DFT results

compound	symmetry	functional	result	measured
rock-salt YN	-	r²SCAN	calculated bandgap 0.58 eV	band gap = 1.5 eV
SrCr3O4	#223	r2SCAN+U	enthalpy of formation -2.18 eV atom⁻¹	-
Rb3AgO	#194	HSE06	calculated direct gap Eg^dir 1.91 eV	-
Sn2O(SeO3)	#12	r2SCAN+rVV10	calculated density 5.37 g/cc; E_hull (compound itself excluded from the hull) 554 meV/atom; cohesive energy 4.12 eV atom⁻¹	-